Calculated properties

Q: What does DFT (PBE) give for a neutral Al vacancy (V_Al) (site 1 of 2) in Ni3Al4 in #2 (35-atom host supercell)?
A: The density of states N(E) averaged over approximately EF ± 0.4 eV is 0.524 states/eV per atom.

Q: What does r²SCAN+rVV10 give for an Al-on-Si substitution (Al_Si) (next to 2 Co and 2 Ni) in Co3Ni2Si10 in #12 (10% Al doping)?
A: The density of states N(E) averaged over approximately EF ± 0.4 eV is 0.271 states/eV per atom.

Task: estimate the r2SCAN meta-GGA result for a neutral Hf vacancy in HfMoN2 in P3m1 (36-atom cell).
Answer: density of states N(E) averaged over approximately EF ± 0.4 eV 0.470 states/eV per atom

Task: estimate the rVV10 result for Ag substituting for Pt (site 3 of 3) in Pt8In2As in P4/mmm (12.5% Ag).
Answer: density of states N(E) averaged over approximately EF ± 0.4 eV 0.306 states/eV per atom